Simulation summary

Q: What does PET-OMat-S (machine-learned potential) give for NbAu$_{2}$Co (space group P4/mmm) (with the lattice vectors of NbIr$_{2}$Co)?
A: The G$_{Hill}$ is 49.13 GPa, the VRH-averaged elastic modulus E is 140.1 GPa, the elastic tensor component C$_{11}$ is 362.7 GPa, the elastic tensor component C$_{12}$ is 266.9 GPa, the elastic tensor component C$_{13}$ is 308.6 GPa and the elastic tensor component C$_{33}$ is 357.9 GPa.

Q: What does LAK give for Hf5RhRu4 (space group P4/mmm)?
A: The electronic density of states near the Fermi level (within about 0.2 eV) is 0.267 states/eV per atom.

Q: What does r²SCAN give for CrPd$_{3}$ (space group I4/mmm) (at a pressure of 7.5 GPa)?
A: The cell volume per atom is 14.3 Å^3/atom.

Q: What does rev-vdW-DF2 give for ordered GaSe$_{0.75}$S$_{0.25}$ (space group P6$_{3}$mc) (-2.4% [1$\bar{1}$00] uniaxial strain)?
A: The directionally averaged hole effective mass (harmonic mean) is 0.268 m₀, the ΔE vs. the undeformed cell is 4.059 meV atom⁻¹ and the uniaxial normal stress (compression negative) is -2.171 GPa.

Task: estimate the GGA-PBEsol result for CoCu (space group R$\bar{3}$m) (at a pressure of 2 GPa).
Answer: electronic density of states near the Fermi level (within about 0.2 eV) 0.987 states/eV per atom, mean Fermi velocity ⟨v$_{F}$⟩ 3.410 10⁵ m/s, spin polarization near the Fermi level -64.75 %, largest on-site spin moment 1.531 μB and enthalpy relative to the P3m1 phase 81.44 meV atom⁻¹

Task: estimate the PET-MAD-S 1.6 (machine-learned potential) result for SrBaSb (space group I4/mmm).
Answer: elastic tensor component C$_{44}$ 21.20 GPa, ν (Hill average) 0.209, polycrystalline longitudinal elastic wave velocity v$_{l}$ 3.398 km s⁻¹, shear sound speed (polycrystalline) 2.060 km s⁻¹ and Debye temperature from elastic wave velocities 199.2 K

Task: estimate the HSE result for KAuCdTe$_{2}$ (space group P2/c).
Answer: calculated VBM–CBM gap 2.37 eV

Q: What does SevenNet-l3i5 (machine-learned potential) give for V$_{4}$Pd (space group Fmmm)?
A: The lowest zone-center optical phonon frequency (negative if imaginary) is 49.05 cm-1.